| compound | space group | method | result |
|---|---|---|---|
| CaIn2 | No. 194 | DFT (r2SCAN) | mean Bader effective charge Q_B of Ca 1.34 e; mean Bader effective charge Q_B of In -0.67 e |
| Sr2Rh4GaGe3 | P-4m2 | DFT (r2SCAN) | V_zz at the Sr nucleus 1.00 ×10²¹ V/m²; asymmetry parameter of the electric field gradient at Sr 0.18; Sr quadrupolar coupling magnitude 7.36 MHz; frequency of the uppermost Sr NQR line 1.22 MHz; V_zz at the Ga nucleus -1.90 ×10²¹ V/m²; asymmetry parameter of the electric field gradient at Ga 0.00 |
| Y(ClO4)3 | No. 176 | DFT (r2SCAN) | hole effective mass in the ab plane 46 m_0; m*_h,∥c 15 m_0 |
| Ti4In3Ga | No. 123 | DFT (r2SCAN) | net magnetic moment μ 0.00 Bohr magnetons per atom |